DFT results

* VPd2Pt (P4/mmm): MACE-MPA-0 (machine-learned potential) volume 15.0 Å³/atom
* MgLi2SiTe4 (I-42m): HSE06 volume 30.2 Å³/atom